| Crystal | Symmetry | System | Theory | Remark | Spin-resolved residual resistivity for spin aligned with the starting magnetization [μΩ-cm] | Spin-down residual resistivity (spin antiparallel to the initial moments) [μΩ-cm] |
|---|---|---|---|---|---|---|
| AlNi$_{3}$ | Pm$\bar{3}$m, #221 | random distribution of aluminum vacancies, 2.9 per 100 lattice sites, or 12% of the Al sites, begun with parallel moments, atoms at rest, averaged over directions | r2SCAN + Kubo-Greenwood on PBEsol geometries | the extrapolation to zero broadening is over 20% unsure; spin-orbit coupling, which is left out, would probably raise it; any ferromagnetism of this host is weak, and may not be real; this functional tends to overestimate metals' moments | 40 | 51 |